Calculated properties

According to PBEsol, the (100) surface plane of YNbO₄ in P2₁, #4 (10.2 Å film) has a surface energy σ of 1.0 J m⁻². According to PBEsol, the (100) surface of WP2 in C2/m (7.4 Å film) has a surface energy σ of 1.8 J m⁻². At the PW91 level, the (11-20) surface of delta-WN in P-6m2 (10.0 Å film) (remark: doubtful: it includes the strain energy of another functional's geometry) shows a surface energy σ of 1.6 J m⁻². According to PBEsol, the (110) surface of Ti2CN in P4/mmm (6.4 Å film) has a surface energy σ of 1.7 J m⁻². According to PET-OMAD-S (machine-learned potential), the (110) surface plane of rocksalt NiO (4.3 Å film) has a surface energy σ of 0.9 J m⁻². According to PBE, the (110) surface of GeNiSi in F-43m (5.9 Å film) has a surface energy σ of 1.0 J m⁻². According to rigid-ion Morse (force field), the (001) surface plane of θ-Al₂O₃ (10.9 Å film) has a surface energy σ of 2.4 J m⁻². In the lab, Al2O3 (phase not stated) shows a mean surface energy of 0.9 J/m². At the PET-OMAD-S (machine-learned potential) level, the (110) surface of InTe in C2/m (8.3 Å film) shows a surface energy σ of 0.2 J m⁻². According to EAM (force field), the (001) surface plane of PdAg₂ in Immm, #71 (13.0 Å film) has a surface energy σ of 1.1 J m⁻². At the SevenNet-0 (machine-learned potential) level, the (112̄0) surface plane of YLuO₃ in P3m1, #156 (7.2 Å film) shows a surface energy σ of 1.4 J m⁻². According to PBE, the (010) surface of TaWMo2Si8 in Cmm2 (3.9 Å film) (remark: doubtful: it includes the strain energy of another functional's geometry) has a surface energy σ of 2.2 J m⁻². At the LDA level, the (010) surface of InSb in Pmmn (17.5 Å film) shows a surface energy σ of 0.5 J m⁻². At the SevenNet-l3i5 (machine-learned potential) level, the (001) surface plane of B1 NbC (13.4 Å film) shows a surface energy σ of 1.6 J m⁻². Measurements on NbC (Fm-3m) find a mean surface energy of 2.35 J/m². According to PBEsol, the (100) surface of VWMoSi6 in Fmm2 (4.5 Å film) has a surface energy σ of 2.3 J m⁻². According to PBE, the (0001) surface of Ni3S2 in R32 (9.3 Å film) (remark: doubtful: it includes the strain energy of another functional's geometry) has a surface energy σ of 1.2 J m⁻². According to PBEsol, the (112̄0) surface plane of CdZnS₂ in P3m1, #156 (3.9 Å film) has a surface energy σ of 0.3 J m⁻².